amorphous InGaZnO4 of low density (4.75 g/cm³), O atom (bonded to 2 In and 1 Ga; 2.42 Å from the defect) at an O vacancy (charge +2; the missing O was bonded to 2 In and 2 Zn; nearest metals Zn at 1.9 Å, Zn at 2.3 Å, In at 2.3 Å, In at 3.0 Å and Zn at 3.3 Å) | LAK on r2SCAN geometries (remark: such values missed their lab check; a learned potential made the glass; the structure isn't a minimum in HSE06; includes a lasting rearrangement of the glass) | C_Q(¹⁷O) 4.62 MHz